orthorhombic InAl₂N₃ (Cmc2₁); derived from HSE06, and from the study of self-trapping (r²SCAN, with the carrier's self-interaction removed), with any spin-orbit correction; computed separation of the self-trapped hole level from the CBM (any SOC correction included in the gap): 2.87 eV
tetragonal GeO₂; derived from HSE06, and from the study of self-trapping (r²SCAN+rVV10, with the carrier's self-interaction removed), with any spin-orbit correction; computed separation of the self-trapped hole level from the CBM (any SOC correction included in the gap): 3.13 eV
monoclinic NaTi(CO₃)(PO₄) (P2₁); derived from HSE06, and from the study of self-trapping (r²SCAN+rVV10, with the carrier's self-interaction removed), with any spin-orbit correction; computed separation of the self-trapped hole level from the CBM (any SOC correction included in the gap): 1.97 eV
rhombohedral Sr₇Zr(BO₃)₆ (R-3); derived from HSE06, and from the study of self-trapping (r²SCAN, with the carrier's self-interaction removed), with any spin-orbit correction; computed separation of the self-trapped hole level from the CBM (any SOC correction included in the gap): 3.39 eV
Sr2Zr7O16 (R-3); derived from HSE06, and from the study of self-trapping (r²SCAN, with the carrier's self-interaction removed), with any spin-orbit correction; computed separation of the self-trapped hole level from the CBM (any SOC correction included in the gap): 3.90 eV
perovskite LaYO₃; derived from HSE06, and from the study of self-trapping (r²SCAN, with the carrier's self-interaction removed), with any spin-orbit correction; computed separation of the self-trapped hole level from the CBM (any SOC correction included in the gap): 4.79 eV
orthorhombic BaSnS₃ (P2₁2₁2₁); derived from HSE06, and from the study of self-trapping (r²SCAN, with the carrier's self-interaction removed), with any spin-orbit correction; computed separation of the self-trapped hole level from the CBM (any SOC correction included in the gap): 2.04 eV
cubic ZnO₂; derived from HSE06, and from the study of self-trapping (r²SCAN, with the carrier's self-interaction removed), with any spin-orbit correction; computed separation of the self-trapped hole level from the CBM (any SOC correction included in the gap): 4.03 eV